crystal, case, theory, remark, gallium-71 quadrupolar coupling C_Q [MHz], electric-field-gradient (EFG) asymmetry η
a-InGaZnO₄ cooled at a rate of 270 × 10¹² K/s, "Ga atom (with a share of the trapped electrons; neighbours O at 1.83, 1.86 and 1.89 Å; nearest metal In at 2.63 Å; 3.99 Å from the defect) at interstitial H (charge -1; as a hydroxyl; nearest metals Ga at 2.2 Å, Ga at 2.3 Å, Ga at 2.6 Å, Zn at 2.7 Å and Ga at 2.8 Å)", LAK on r2SCAN geometries, "such values missed their lab check; a learned potential made the glass; metals trap two of the electrons, and in HSE06 such forms are almost never as stable as charge +1; includes a lasting rearrangement of the glass; the sign means little, as η is near 1", -10.0, 0.92